First-principles data

We ran LDA on r2SCAN+rVV10 geometries on the TaC/Al0.75Y0.25N/TaC stack in short circuit ((0001)-oriented wurtzite film, Ta-terminated (111) electrodes) (single-domain film of 8 cation layers, zigzag-chain ordering of the minority cation, abrupt interfaces, rocksalt TaC coherently strained to the film) (remark: not checked against measurements; the electrode is strained by up to 6.2%) and found that its electric field in the film perpendicular to the interfaces (positive in the polarisation direction) is 1.4 MV/cm.
When the etch step (*Si)2(*SiH)Si• + CH2F2(g) → (*Si)2(*SiH)SiF + CH2F(g) (the dangling bond taking F from CH2F2) on Si(100)-(2×1), with one H on each dimer atom (1.18 nm² cell) is calculated with r2SCAN+rVV10 (remark: this method missed its lab check on barriers; semilocal DFT tends to lower or remove radicals' barriers), the energy barrier from the adsorbed reactants to the transition state is 0.98 eV, the ΔETS vs. isolated reactants is 0.77 eV, the reverse activation barrier with respect to the adsorbed final state is 1.67 eV and the overall barrier height (greatest energy of any state above any preceding one, desorption steps included) is 0.98 eV.
We ran PBEsol on r2SCAN+rVV10 geometries on a shorted capacitor of polar (Pca21) ZrO2 (001) between W(110) electrodes (8 cation planes thick, bcc W strained to fit the film, abrupt single-domain model, polarization counted from cubic fluorite, with 1/2 O removed and 1/2 N added for each outermost cation at its top interface, polarized toward the top interface) (remark: not checked against measurements) and found that its electron barrier shift ΔΦe at the upper interface (nonstoichiometric minus stoichiometric) is -0.52 eV.
We ran r2SCAN+rVV10 on the removal of one surface atom as NO(g) on initially bare ZrN(100), after adsorbing 7.2 O per nm² (0.84 nm² cell) (remark: not checked against measurements; a rebuilt layer, which a real surface needn't reach; an upper bound; the slab may be too thin) and found that its E_removal (easiest site found, any ligands from the surface) is 8.80 eV.
When the copper–oxygen complex (Cu(Ga)–O(As)) in cubic gallium(III) arsenide (charge -1, C3v symmetry, atom: the defect's O, with 3 Ga as neighbours) is calculated with r2SCAN meta-GGA, the highest single-atom vibrational wavenumber with all other atoms frozen is 388 cm-1, the single-atom vibrational frequency along the axis of intermediate stiffness with all other atoms frozen is 388 cm-1 and the lowest vibrational wavenumber from the single-atom partial Hessian (all other atoms frozen) is 253 cm-1.
We ran RPBE at r2SCAN's lattice on the calcium–silicon complex (Ca(Y)–Si(Y)) in cubic yttrium(III) oxide (charge 0, C1 symmetry, local vibrational mode: the 3rd highest of 4, mainly a stretch of O-Si) (remark: its lab check passed, but had no case like this) and found that its harmonic vibrational wavenumber is 738 cm-1.
When an O atom (bonded to 2 In and 2 Zn at 1.95 to 2.22 Å) in a-In-Zn-O (cation ratio In:Zn = 2:1) (undefected host, quenched structure no. 8) is calculated with r2SCAN with semicore states (remark: such values missed their lab check; a learned potential made the glass), the ¹⁷O quadrupolar coupling constant C_Q is 2.39 MHz.
When vacancy-mediated migration of palladium in OsAl [Pm-3m] (on the Al sublattice, in a pair with one Al vacancy) is calculated with RPBE on r2SCAN geometries (remark: not checked against measurements; a lower, disordered structure isn't counted; in the lowest pair an atom of Os has filled the Al vacancy and left its own site empty), the Eb(solute–vacancy), with Eb > 0 for attraction is 0.46 eV.
We ran r2SCAN+rVV10 on the etch step (*Ge)GeCl3 → *GeCl + GeCl2(g) (GeCl2 leaving; once the site has reacted with 2 HCl) on H-covered Ge(111) with one adatom bound to each topmost Ge (lateral cell size: 1.25 nm²) (remark: this method missed its lab check on desorption; may include the relief of strain in an etched pit) and found that its reaction energy to separated products is 0.97 eV.
We ran LAK on r2SCAN geometries on an O atom (bonded to 1 Ga and 2 Zn; 3.48 Å from the defect) at an O vacancy holding one H (charge +1; as H on metal; the missing O was bonded to 1 In, 1 Ga and 1 Zn; nearest metals Ga at 1.8 Å, In at 2.1 Å, Zn at 2.3 Å, Ga at 3.1 Å and In at 3.7 Å) in a-InGaZnO (In:Ga:Zn = 3:2:1) (remark: such values missed their lab check; a learned potential made the glass) and found that its ¹⁷O quadrupolar coupling constant C_Q is 4.73 MHz.
We ran RPBE on r2SCAN+rVV10 geometries on the TiN/Al0.67Sc0.33N/TiN stack in short circuit ((0001)-oriented wurtzite film, Ti-terminated (111) electrodes) (thickness 8 cation planes, minority-cation zigzag chains, B1 TiN at the film's in-plane lattice, abrupt single-domain model, top electrode's interfacial metal atoms all swapped for Ru, P pointing up, toward the top interface) (remark: not checked against measurements; the electrode is strained by up to 5.6%) and found that its electric field in the film perpendicular to the interfaces (positive in the polarisation direction) is 5.8 MV/cm.
When a Ga atom (bonded to 4 O; 3.15 Å from the defect) at an O vacancy (charge +2; the missing O was bonded to 2 Ga; nearest metals Ga at 2.5 Å, Ga at 2.9 Å, Ga at 3.2 Å, Ga at 3.4 Å and Ga at 3.6 Å) in amorphous-phase Ga2O3 is calculated with r2SCAN meta-GGA (remark: not checked against measurements; a learned potential made the glass; includes a lasting rearrangement of the glass; without the cell's charged background, about 0.2 eV higher per unit of positive charge; with the core hole its sign may differ), the initial-state ΔBE(Ga 1s) vs. the Ga mean in the defect-free film is -0.17 eV and the initial-state Ga 1s core-level shift (CLS) from the same atom's binding energy in the pristine structure is 0.03 eV.
We ran r2SCAN meta-GGA on an additional Cl atom in a-Ta50C25N25 (in one cell, at the highest saddle of the easiest endless path, with nearby atoms Ta 2.29, Ta 2.32, C 2.40, Ta 2.41, C 2.54, C 2.59, N 2.59, C 2.62 Å away, without zero-point energy) (remark: not checked against measurements; for H in metallic glasses such barriers are mostly above the measured ones; a learned potential made the glass) and found that its energy barrier to permeation per permeating atom measured from gas-phase Cl2 is 4.40 eV.
We ran r2SCAN+rVV10 on the band of the rock of CH3 bonded to Ru and Si (the 2nd highest in wavenumber of 3 such; one mode per cell) at the reacting site after the step SiHMe3 → SiMe3* + H* on adsorbate-free Ru(0001) (slab model with a cell area of 1.0 nm²) (remark: not checked against measurements; the product may have lower forms) and found that its infrared band strength per cell for out-of-plane polarisation is 0.0 km/mol.
When vacancy-mediated migration of sodium in rhodium monosilicide (RhSi) [Pnma] (Si-substitutional, in a pair with V_Si, axes chosen so that c > a > b) is calculated with PBEsol on r2SCAN geometries (remark: the same calculation in r2SCAN missed its lab check), the extrinsic diffusion activation energy (fixed vacancy concentration) is 0.69 eV.
We ran rev-vdW-DF2 on r2SCAN+rVV10 geometries on one Ar atom in vitreous InGaZnO4 (lowest-energy interstitial site of one cell, centre 2.1 Å from the nearest pristine host atom, shortest contact with the host Ar···O 2.70 Å) (remark: not checked against measurements; a learned potential made the glass; bonds of the glass change) and found that its incorporation energy E_inc (free-gas reference, negative means bound) is 1.90 eV.
When a zinc substitutional on silicon in dinickel silicide (Ni2Si) [Pnma] is calculated with r2SCAN meta-GGA, the q_Bader(Zn) is 0.29 e, the Zn magnetic moment is 0 μB, the relaxation volume is 1.5 Å^3, the d_min(Zn-Ni) is 2.37 angstrom and the d_min(Zn-Si) is 3.03 angstrom.
When the aluminum–sulfur complex (Al(C)–S(C)) in diamond (carbon) (minimum-energy configuration at every charge state) is calculated with r2SCAN meta-GGA, the Ω_rel for q = -1 with EF at the valence-band maximum is 19.3 Å^3, the relaxation volume (charge state -1, electron reservoir at the CBM) is 18.5 Å^3, the minimum dE_f/dε over defect orientations for biaxial tensile strain in the (001) plane, q = -1, EF at the VBM is -1250 meV/%, the maximum dE_f/dε over defect orientations for biaxial tensile strain in the (001) plane, q = -1, EF at the VBM is -832 meV/%, the rate of change of the formation energy with uniaxial-stress tensile strain along [110], q = -1, Fermi energy at the valence band edge, lowest value over orientations is -915 meV/% and the strain coefficient of the formation energy (tension positive) for uniaxial loading along [110] with free lateral relaxation, most positive over orientations, charge -1, Fermi level at EV is -319 meV/%.
When Sc migration by the vacancy mechanism in WSi2 [I4/mmm] (on W's site, paired with a vacancy of W, rich limits set by the pure elements or spontaneous vacancies, ignoring other compounds) is calculated with PBEsol on r2SCAN geometries (remark: the same calculation in r2SCAN missed its lab check; may not be converged with the cell's size; an upper bound; diffusion in real samples may be far faster), the activation energy for diffusion including vacancy formation in the tungsten-rich limit is 9.76 eV and the activation energy for diffusion including vacancy formation in the silicon-rich limit is 8.42 eV.
We ran RPBE on a single Pb adatom on bare RuAl(110) (remark: the same calculation in r2SCAN+rVV10 missed its lab check on barriers) and found that its Ed (hopping, easiest direction) is 0.428 eV and its hopping diffusion barrier E_hop along the next-easiest direction after the easiest is 0.455 eV.
We ran r2SCAN on r2SCAN+rVV10 geometries on a surface Ti atom (bonded to 8 Si, and to Cl of the adsorbate; 0.1 Å above the adsorbate-free surface's top heavy atom; one of 2 alike) beside reacted SOCl2 (split into S (on Si and Ti), O (on Si and Ti) and 2 × Cl (on Ti)) on bare C54-TiSi2(001) (coverage 0.64 per nm²) (remark: the thin slab distorts; the surface is metastable, as it has a lower form; other products may be lower) and found that its net Bader charge of the titanium atom in the ground state is 1.39 e, its Bader charge of Ti with the core hole (hole charge included) is 0.98 e and its difference between the highest and lowest initial-state Ti 2p3/2 shifts of like atoms is 0.11 eV.
We ran B3LYP-D4/C-PCM on the transition state in the aqueous cleavage of the Ta-O bond of TaO(OH)2-OTaO(OH)2 (a cluster model of Ta2O5) by water (no further explicit waters, etchant at 1 mol/L, hydrolysis; at this point: Ta-O breaks) and found that its length of the Ta–O bond to the leaving group is 3.083 angstrom and its imaginary frequency (absolute value) is 68 cm-1.
We ran G0W0@ωB97X-D3(BJ)//ωB97X-D3(BJ) on gaseous Bi(NMe2)3 (name: tris(dimethylamido)bismuth) (remark: not checked against measurements) and found that its binding energy of the occupied level numbered 8 from the HOMO, degenerate sets counted once is 13.5 eV, its binding energy of the occupied level numbered 9 from the HOMO, degenerate sets counted once is 13.7 eV, its binding energy of the occupied level numbered 10 from the HOMO, degenerate sets counted once is 14.3 eV, its binding energy of the occupied level numbered 11 from the HOMO, degenerate sets counted once is 14.4 eV, its binding energy of the occupied level numbered 12 from the HOMO, degenerate sets counted once is 14.7 eV and its binding energy of the occupied level numbered 13 from the HOMO, degenerate sets counted once is 15.0 eV.
We ran DD-PBE0 on HSE06 geometries on the strontium–tantalum complex (Sr(Hf)–Ta(Hf)) in monoclinic hafnium dioxide (charge 0, spin 1/2, about C1 symmetry, nucleus: Sr with 7 O at 2.32 to 2.47 Å, part of the defect, 2.37 Å from the atom with the most spin) (remark: the isotropic part lacks core polarization) and found that its isotropic ⁸⁷Sr hyperfine coupling constant is -16.6 MHz and its axial part (A∥ − A_iso)/2 of the ⁸⁷Sr hyperfine interaction is -5.44 MHz.